Calculated properties

Task: estimate the ωB97X-D3(BJ) result for gaseous GeH3(OH)⁺ (doublet, cation of: hydroxygermane).
Answer: Hirshfeld charge on Ge 0.63 e, lowest partial atomic charge (Hirshfeld) on a lone hydrogen attached to the central germanium 0.03 e, max q_Hirshfeld(terminal H on central Ge) 0.09 e, OH group charge (Hirshfeld) 0.20 e, integrated spin density on the Ge atom (Hirshfeld partitioning) 0.12 and min ρ_spin(terminal H on central Ge, Hirshfeld) 0.01

Q: What does HSE06+rVV10 on r²SCAN+rVV10 geometries give for one Ir atom on free-standing monolayer 1H-MoS2 with two S vacancies, one in each face and as close as they can be (remark: the same calculation in r2SCAN+rVV10 missed its lab check)?
A: The binding energy at the global-minimum site with respect to the free atom, positive if bound is 5.32 eV, the saddle-point energy for permeation relative to the free atom is -3.57 eV, the lowest-energy-site energy with respect to an adatom on the pristine monolayer is -2.29 eV and the ΔE_TS for passing through the sheet (ref. adatom on pristine sheet) is -0.55 eV.

Q: What does HSE06 on r²SCAN geometries give for a Ga atom (bonded to 6 O at 1.95 to 2.05 Å) in a-In–Ga–Zn–O with cation ratio In:Ga:Zn = 2:2:1 (defect-free, quenched sample 7) (remark: such values missed their lab check; a learned potential made the glass; the sign means little, as η is near 1)?
A: The C_Q(⁷¹Ga) is -5.2 MHz.

Task: estimate the RPBE//rev-vdW-DF2 result for the reaction Ti(N(CH3)2)2(NH3)* → Ti(N(CH3)2)2* + NH3* on N/Ti-terminated TiN(100).
Answer: E_TS − E_IS, with the adsorbed reactant as initial state 0.60 eV

Q: What does TASK on r²SCAN+rVV10 geometries give for 2H-MoTe2 (P63/mmc) with As on 2.08% of the Te sites (5.4×10²⁰ cm⁻³) (bulk layered crystal, periodic array of neutral dopants, at the undoped r2SCAN+rVV10 lattice, no spin-orbit coupling) (remark: the same calculation in HSE06 missed its lab check; the mass is rough, as the band is strongly mixed; the sampled k-points may miss some valleys)?
A: The m*_opt (holes) is 0.984 mₑ and the unscreened Drude plasma energy is 0.870 eV.

Q: What does HSE give for an interstitial H atom in beta-Si3N4 (charge 0, spin 1/2, about C3h symmetry, nucleus: N with 3 Si at 1.74 Å, 2.8 Å from the atom with the most spin, mean of 6 alike) (remark: this charge is never the stable one)?
A: The a_iso(¹⁴N) is 0.20 MHz, the b(¹⁴N) in A∥ = a + 2b is 0.65 MHz, the e²Qq/h (¹⁴N) is -2.36 MHz, the asymmetry of the EFG tensor is 0.07, the integrated spin magnetization in the atom's Voronoi volume is 0.008 electrons and the spin-up minus spin-down p occupation in the atom's PAW sphere is 0.006 electrons.

Task: estimate the r²SCAN result for interstitial H in amorphous In-Ga-Zn oxide (In:Ga:Zn = 4:1:1) (mean over O sites bonded to 1 In + 1 Ga + 1 Zn) (remark: a learned potential made the glass; not checked against measurements).
Answer: energy relative to the mean O site, charge state +1 -0.07 eV

Q: What does r²SCAN give for O at an interstitial site in low-density amorphous InGaZnO4, ρ = 4.75 g cm⁻³ (at a site where it rests at charge 0 as a peroxide ion, with O bonded to Ga at 1.84 Å, and O bonded to Zn at 1.90 Å, In at 2.18 Å) (remark: a learned potential made the glass; not checked against measurements, and a related check on crystals missed; one site in one model)?
A: The transition level (0/2−) above E_v is 0.64 eV.

Task: estimate the r²SCAN ΔSCF result for an O atom (neighbours Zn at 1.96 Å (which has 4 O), In at 2.03 Å (5 O), In at 2.13 Å (5 O); 2.53 Å from the defect) at an O vacancy (charge +2; the missing O was bonded to 4 In; nearest metals In at 2.1 Å, In at 2.3 Å, In at 2.6 Å, In at 2.7 Å and Zn at 3.0 Å) in amorphous In-Zn oxide (In:Zn = 1:1) (remark: not checked against measurements; a learned potential made the glass; includes a lasting rearrangement of the glass; without the cell's charged background, about 0.2 eV higher per unit of positive charge).
Answer: O 1s binding energy relative to the average for oxygen in the defect-free film 0.09 eV

Q: What does transition-state theory on rev-vdW-DF2//r²SCAN+rVV10 give for the reaction Si2H6(g) → SiH3* + SiH3* (dissociative adsorption) at the two atoms of one dimer (bare Si and bare Si) on hydrogen-covered Si(001)-(2×1) surface, apart from the reaction site, with one arsenic atom in the nearest equivalent top-layer site that has no bond to the reaction site (no H on As, 2.36 nm² cell) (remark: r2SCAN+rVV10 missed its lab check on barriers)?
A: The log10 of the surface reaction rate constant in s⁻¹, starting from the adsorbed state, at 800 °C is 10.5 and the log10 of the surface reaction rate constant in s⁻¹, starting from the adsorbed state, at 1000 °C is 10.9.

Task: estimate the ωB97X-D3(BJ) result for the gas-phase abstraction Ru(cymene)(chd) + H → Ru(cyclo[C(C(CH3)2)CHCHC(CH3)CHCH])(chd) + H2 (chd: 1,3-cyclohexadiene, cymene: p-cymene).
Answer: reaction entropy change ΔS at 298 K and a pressure of 1 bar 34.8 J/(mol K) and ZPE correction to ΔH_rxn -10.9 kJ/mol

Q: What does HSE give for Cs5Cd2Tl11 in Amm2 (r2SCAN structure, axes a < c < b)?
A: The a-axis ρ₀λ figure of merit in the constant-mean-free-path approximation is 23.6 ×10⁻¹⁶ Ω m², the ρ₀λ product along b (constant mean free path approximation) is 292 ×10⁻¹⁶ Ω m², the product of bulk resistivity and electron mean free path for current along c, with constant mean free path is 464 ×10⁻¹⁶ Ω m² and the resistivity-mean free path product ρλ in the constant-λ approximation (from the orientationally averaged conductivity) is 62.7 ×10⁻¹⁶ Ω m².